First-principles data

At the PET-OMAD-S (machine-learned potential) level, Cd2Hg3Zn3S8 (space group P3m1) shows a volume per atom of 22.8 Å3/atom.

According to MACE-MPA-0 (machine-learned potential), B1 hafnium monocarbide (-2% uniaxial strain along [001]) has a volume per atom of 12.4 Å3/atom.